r2SCAN+rVV10 gives CsRbNa2TiO4 [Ima2] an E<sub>form</sub> of -2.29 eV atom⁻¹.
r2SCAN meta-GGA predicts that Co<sub>2</sub>Rh<sub>2</sub>Ga<sub>3</sub>Al [Pn-3m, No. 224] has an E<sub>form</sub> of -0.54 eV atom⁻¹.